Calculated properties

orthorhombic La$_2$Ga$_3$Al (space group Fmmm) by r2SCAN meta-GGA → unscreened plasma energy of free electrons 3.50 eV, least unscreened plasma energy over polarisations 2.96 eV, lowest plasmon 12.97 eV, sunlight absorbed by an opaque piece 51 %, daylight through a 10 nm film 29 %, width of hyperbolic range 0.00 eV
TiMnRhIr (space group F-43m), 193Ir Mössbauer spectrum by r2SCAN meta-GGA → isomer shift against Ir metal (Ir) 0.87 mm/s, quadrupole splitting (Ir) 0.00 mm/s